Computed values

formula  space group  functional  computed band gap [eV]
Sc11Ga20OsO48  P1  DFT-HSE06  3.0
InSiSe<sub>3</sub>  P-31m, #162  DFT-HSE06  1.5
CuCd<sub>2</sub>InS<sub>4</sub>  I-42m, #121  DFT-HSE06  1.5
Cs<sub>12</sub>Hg<sub>12</sub>GaSb<sub>11</sub>Se<sub>36</sub>  Cm, #8  HSEsol  1.7